First-principles data

delafossite AgRhO2 (R-3m) by GGA-PBEsol -> shear modulus 41 GPa, Young's modulus 113 GPa
Ba3Al2Ge4 (P31m) by r²SCAN -> shear modulus 34 GPa, Young's modulus 82 GPa
Li3B5O8(OH)2 (P4_12_12) by r²SCAN -> shear modulus 39 GPa, Young's modulus 101 GPa
L21 Co2MnAl by r²SCAN -> shear modulus 118 GPa, Young's modulus 295 GPa
RuSiSe (Pmn2_1) by r²SCAN -> shear modulus 105 GPa, Young's modulus 256 GPa
Lu2CrSbO7 (C2/c) by r2SCAN+U -> shear modulus 112 GPa, Young's modulus 281 GPa
LiVS2 (lithium vanadium disulfide) (P6_3/mmc) by r2SCAN+rVV10 -> shear modulus 59 GPa, Young's modulus 137 GPa
KPOF5 (P-1) by r2SCAN+rVV10 -> shear modulus 11 GPa, Young's modulus 29 GPa
Zr2Mo3Ge4 (P2_1/c) by r²SCAN -> shear modulus 84 GPa, Young's modulus 218 GPa
Ti3MoC4 (Cmmm) by r²SCAN -> shear modulus 210 GPa, Young's modulus 507 GPa
MgNi2Sb (Fm-3m) by GGA-PBEsol -> shear modulus 46 GPa, Young's modulus 123 GPa
ordered Ga0.25Al0.75As (P3m1) by r²SCAN -> shear modulus 44 GPa, Young's modulus 111 GPa